DFT results

compound & symmetry & case & observed & method & remark & result \\
\hline
Sn2GeSiO8 & Pm & neutral Sn-on-Ge antisite, 48-atom cell & - & mBJ & - & computed widest gap near the Fermi level 3.280 eV; computed gap between filled and empty levels 3.280 eV \\
GeSi2 & C2/c & (001) surface, 6.5 Å film, hydrogen-capped & - & AM05 & - & electron affinity 3.4 eV \\
(001) cubic Co surface & Fd$\bar{3}$m & 6.0 Å thick film & - & GGA-PBE & - & mean distance to the nearest neighbour 2.312 Å; distance between the film's outermost nuclei 4.837 Å; shortest distance between two atoms 2.187 Å \\
trigonal Pt$_{2}$Si & P31m & Ge replacing Si (9-fold site), 1 of 9 replaced & - & GGA-PBE & doubtful: it includes the strain energy of another functional's geometry & substitution energy 1.2 eV \\
trigonal ordered WS₀.₅Se₀.₅Te & P3m1, No. 156 & - & - & r²SCAN & - & computed widest gap near the Fermi level 0.605 eV; computed gap between filled and empty levels 0.605 eV \\
triclinic Si$_{3}$GeCSn & P1 & - & - & GGA-PBE & - & hole mass (harmonic mean over directions) 0.243 m_e \\
cubic ZnTe & F$\bar{4}$3m & Sb replacing Te, 1 of 16 replaced & - & GGA-PBE & - & lattice constant a 6.174 Å; mean distance from the doped site to its 4 nearest neighbours 2.604 Å; change in volume per atom -0.223 % \\
InGaS3 & R32 & (10-10) surface, 7.3 Å film & - & GGA-PBEsol & - & ionization energy 6.4 eV \\
rhombohedral GeSi$_{2}$N$_{4}$ & R3m & neutral vacancy on the Ge sublattice (4-fold site), 28-site supercell, all Δμ = 0 relative to the elemental phases & - & PET-OMAD-S (machine-learned potential) & - & formation energy 9.0 eV \\
(100) orthorhombic ordered Ga$_{0.2}$Al$_{0.8}$Sb surface & Imm2 & 8.7 Å thick film & - & r²SCAN & - & surface energy 0.6 J/m² \\
sphalerite-type CdTe & - & - & shear modulus 14 GPa (polycrystal, 298 K), Young's modulus 35.9 GPa (ceramic, 298 K, hot pressed), C11 55.7 GPa (zincblende), C12 36.8 GPa (298 K), C44 20.4 GPa (cubic), Poisson's ratio 0.41 (zincblende) & GGA-PBEsol & - & shear modulus (Hill average) 13.89 GPa; Young's modulus (Hill average) 37.49 GPa; elastic constant C11 52.61 GPa; elastic constant C12 35.93 GPa; elastic constant C44 19.55 GPa; Poisson's ratio (Hill average) 0.349 \\
hexagonal FeCo$_{5}$ & P$\bar{6}$m2 & Al replacing Co (site 2 of 3), doped with 20% aluminum & - & GGA-PBE & - & density of states within about 0.4 eV of the Fermi level 1.073 states/eV per atom; spin polarisation near the Fermi level -27.47 %; net spin moment of the cell 7.444 μB; largest spin moment on one atom 2.331 μB \\
orthorhombic HfTiN & Cmmm & - & - & GGA-PBEsol & - & density of states within about 0.2 eV of the Fermi level 0.452 states/eV per atom \\
orthorhombic ordered GaSe$_{0.75}$S$_{0.25}$ & Imm2 & neutral vacancy on the Ga sublattice (site 1 of 4), 32-atom supercell & - & PBE+D3(BJ) & - & mean outward shift of the defect site's first shell of neighbours -0.267 Å; largest shift of a host atom 1.345 Å \\
Sb2Te3 & - & sheet, under -2% of biaxial strain in its plane & - & GGA-PBE & - & ionization energy 4.8 eV \\
(010) orthorhombic InS surface & Pnnm & 5.3 Å thick film & bulk InS (orthorhombic, Pnnm): band gap 1.9 eV & r²SCAN & - & computed band gap 0.0 eV \\